When a (010) slab of Ba$_2$CaF$_6$ in Immm (8.9 Å slab) is calculated with HISS, the calculated band gap is 5.16 eV.
When HfTiNi2Si2 in Pmn21 is calculated with SevenNet-0 (machine-learned potential) (remark: without LO-TO splitting), the highest zone-center phonon is 367 cm-1.
When $\mathrm{Va_{Hf}}^{×}$ in a sheet of Hf$_2$TaSe$_6$ (27-atom supercell, elemental reference states) is calculated with DFT-LDA (remark: doubtful: it includes the strain energy of another functional's geometry), the formation energy is 5.37 eV.
We ran DFT (PBEsol) on $\mathrm{Ge_{Sb}}$ in Ba$_2$LaSbO$_6$ in C2/m (sublattice concentration 1/4) and found that its substitution energy is 1.78 eV.